{"formula": "wurtzite AlN doped with B (16.7% of all cation sites), with the dopants restricted to alternating c-planes", "case": "fully relaxed Al40B8N48 supercell", "xc": "DFT (LDA)", "remark": "not checked against measurements", "unit-cell dimension a [Å]": 3.023, "unit-cell dimension along the c axis [Å]": 4.803}
{"formula": "TiO2 in the rutile structure with Ti partially replaced by Pb and Ta (1 and 2, respectively, in 8 formula units)", "case": "lowest in energy of the arrangements tried, relaxed to σij = 0, Cm space group, indexed on the ideal rutile cell with a ≤ b", "xc": "DFT (LDA)", "remark": "not checked against measurements", "length of lattice vector a [Å]": 4.838, "lattice parameter b [Å]": 4.838, "length of lattice vector c [Å]": 3.053, "unit-cell volume per formula unit (V/Z) [Å^3]": 35.53, "max. cell-angle deviation from 90° [°]": 6.2}
{"formula": "BaTiO3 (perovskite, 8 f.u.) with Ba-for-Ti substitution (×1) and O vacancy (×1)", "case": "lowest-energy config. found, stress = 0, SG Cm, pseudocubic a ≤ b ≤ c", "xc": "r²SCAN+rVV10", "remark": "not checked against measurements", "length of lattice vector a [Å]": 4.030, "lattice parameter b [Å]": 4.030, "length of lattice vector c [Å]": 4.444, "unit-cell volume per formula unit (V/Z) [Å^3]": 72.18, "average cation–anion–cation bond angle between linked octahedra [°]": 163.4, "max. cell-angle deviation from 90° [°]": 0.5}
{"formula": "rutile TiO2 supercell (16 formula units) containing 1 oxygen vacancy and 2 Al substituting for Ti", "case": "most stable configuration found, (110)-oriented film coherently strained on RuO2, Cm symmetry, ideal rutile axes with a ≤ b", "xc": "r²SCAN+rVV10", "remark": "not checked against measurements; the rutile cell can't hold a distortion that may lower it; for one orientation of the dopants", "length of lattice vector a [Å]": 4.478, "lattice parameter b [Å]": 4.478, "length of lattice vector c [Å]": 3.106, "unit-cell volume per formula unit (V/Z) [Å^3]": 31.13, "max. cell-angle deviation from 90° [°]": 1.4}
{"formula": "Al0.67Sc0.33N with 18.8% cation-site Ge doping compensated by 6.25% cation-site vacancies in the layered-hexagonal (h-BN-type) phase, layers held planar", "case": "fully relaxed, single Al20Sc16Ge9N48 SQS", "xc": "r²SCAN+rVV10", "remark": "not checked against measurements", "unit-cell dimension a [Å]": 3.440, "unit-cell dimension along the c axis [Å]": 4.340}
{"formula": "Pca21-phase Hf0.5Zr0.5O2 with W on 6.25% and vacancies on 3.12% of the cation sites, the vacancies compensating the dopant charge", "case": "fully relaxed, single Zr15Hf14W2O64 SQS", "xc": "DFT-HSE06", "remark": "not checked against measurements", "unit-cell dimension a [Å]": 5.273, "lattice constant b [Å]": 5.027, "unit-cell dimension along the c axis [Å]": 5.063}
{"formula": "planar-constrained hexagonal h-ZnO with 8.33% of the cations replaced by Sr", "case": "fully relaxed, single Zn44Sr4O48 SQS", "xc": "DFT-r2SCAN", "remark": "not checked against measurements", "unit-cell dimension a [Å]": 3.475, "unit-cell dimension along the c axis [Å]": 4.572}
{"formula": "polar o-Hf0.5Zr0.5O2 with 6.25% of the cations replaced by Cd and 3.12% of the O sites left vacant as compensation", "case": "fully relaxed, single Hf15Zr15Cd2O62 SQS", "xc": "DFT-r2SCAN", "remark": "not checked against measurements", "unit-cell dimension a [Å]": 5.267, "lattice constant b [Å]": 5.050, "unit-cell dimension along the c axis [Å]": 5.116}
{"formula": "planar-constrained hexagonal h-AlN with 29.2% of the cations replaced by Sc", "case": "fully relaxed, single Al34Sc14N48 SQS", "xc": "r²SCAN+rVV10", "unit-cell dimension a [Å]": 3.409, "unit-cell dimension along the c axis [Å]": 4.269}
{"formula": "AlN (wurtzite), B content 4.17% and La content 4.17% of cation sites", "case": "fully relaxed, single Al44B2La2N48 SQS", "xc": "DFT-r2SCAN", "remark": "not checked against measurements", "unit-cell dimension a [Å]": 3.122, "unit-cell dimension along the c axis [Å]": 5.007}
{"formula": "polar o-HfO2 with 3.12% of the cations replaced by Mg and 1.56% of the O sites left vacant as compensation", "case": "(111) layer biaxially strained by -2%, one Hf31MgO63 quasirandom cell, no configurational averaging", "xc": "DFT-r2SCAN", "remark": "not checked against measurements", "unit-cell dimension a [Å]": 5.194, "lattice constant b [Å]": 4.999, "unit-cell dimension along the c axis [Å]": 5.037}
{"formula": "GaN (wurtzite), Zn content 16.7% and Ta content 8.33% of cation sites", "case": "fully relaxed, single Ga36Zn8Ta4N48 SQS", "xc": "DFT-r2SCAN", "remark": "not checked against measurements", "unit-cell dimension a [Å]": 3.222, "unit-cell dimension along the c axis [Å]": 5.216}
{"formula": "zinc blende ZnO with Mg on 50% of the cation sites", "case": "stress-free, one quasi-random Zn24Mg24O48 cell", "xc": "DFT-r2SCAN", "remark": "not checked against measurements", "unit-cell dimension a [Å]": 4.555}
{"formula": "TiO2 in its anatase form", "case": "(100) film at -1% biaxial strain, space group Imma, the ideal anatase cell's axes", "xc": "DFT (LDA)", "remark": "not checked against measurements", "length of lattice vector a [Å]": 3.773, "lattice parameter b [Å]": 3.705, "length of lattice vector c [Å]": 9.367, "unit-cell volume per formula unit (V/Z) [Å^3]": 32.73}
{"formula": "wurtzite polymorph of AlN", "case": "cell relaxed to zero stress", "xc": "DFT (LDA)", "unit-cell dimension a [Å]": 3.088, "unit-cell dimension along the c axis [Å]": 4.945}
{"formula": "wurtzite Al0.67Sc0.33N with Mg on 4.17% of the cation sites and O on 4.17% of the anion sites", "case": "stress-free, one quasi-random Al30Sc16Mg2N46O2 cell", "xc": "DFT-HSE06", "remark": "not checked against measurements", "unit-cell dimension a [Å]": 3.280, "unit-cell dimension along the c axis [Å]": 4.961}